Within r2SCAN, neutral antisite Na on the Ba sublattice (Na_Ba) (site 1 of 2) in NaBa3Ru2O9 (#164) (supercell size: 30 atoms) is found to have a mean outward shift of the defect site's first shell of neighbours of -0.004 Å and a largest shift of a host atom of 0.089 Å.

A neutral Cd interstitial (Cd_i) in BaCaCdSb2 (#36) (supercell size: 30 atoms) was studied in DD-RSH-CAM, where its calculated widest gap near the Fermi level equals 0.311 eV and its calculated gap between filled and empty levels equals 0.311 eV.